First-principles data

r2SCAN gives Ba₃Mg₂Sn₃ [Cmcm] a modulus of elasticity in shear of 20 GPa and a Young's modulus E of 50 GPa.
PBEsol predicts that Hf₅Sn₂B₈ [P-6m2] has a calculated E_gap of 0.00 eV.
band alignment (HSE06, as a correction to r2SCAN) gives a (001) slab of orthorhombic SrHfO₃ [Pnma] (against: GaN) (remark: from the mean of two faces 1.7 eV apart; about 1.9 eV less on a face of like energy) a ΔE_c relative to GaN (HSE06) of 3.16 eV.
r2SCAN+rVV10 gives PbSnTa₂S₄ [R3m] a density ρ of 7.91 g/cm³, a decomposition energy ΔE_d (compound minus competing phases) of 78 meV per atom, a cohesive energy per atom of 5.37 eV/atom and a density of states at the Fermi level of 0.47 per eV per atom.
r2SCAN gives Ni₃ReTe₈ [P-3m1] a highest magnetic moment on any atom of 0.98 Bohr magnetons, a saturation magnetic polarisation J_s of 0.00 T, a Fermi-level spin polarization magnitude of 0.00 % and a ferromagnetic stabilization energy relative to the lowest competing magnetic order of -10 meV per magnetic atom.
RPBE predicts that a (111) slab of PtCu₂Zn [P4/mmm] (slab: large) has a H adsorption energy (RPBE) of -0.34 eV, a RPBE-calculated adsorption energy E_ads for CH₃ of 0.88 eV and an E_ads(H) − E_ads(CH₃) (RPBE) of -1.22 eV.
r2SCAN predicts that Ni₃Al₂Si₃ [Pmmn] has a magnetic moment per atom of 0.00 μ_B/atom.
the study of adsorption in HSE06+D4 (starting from r2SCAN+rVV10's structures) gives a (010) slab of ordered CdSn₀.₅Ge₀.₅N₂ [Pc] a HSE06-D4 E_ad of S of -0.65 eV.
HSE06 gives ordered SrSn₀.₅Ge₀.₅O₃ [I4/m] a calculated E_gap of 2.98 eV.
r2SCAN+rVV10 gives CuCd(OH)Cl₂ [P-3m1] a density ρ of 4.39 g/cm³, a decomposition energy ΔE_d (compound minus competing phases) of 111 meV per atom and a cohesive energy per atom of 3.22 eV/atom.
HSE06 gives WSi₂N₄ [P6₃/mmc] a calculated minimum direct band gap of 3.37 eV and a calculated energy gap including spin-orbit interaction of 2.97 eV.
r2SCAN+rVV10 gives In₂SbSeS [P-3m1] a bulk modulus of 27 GPa.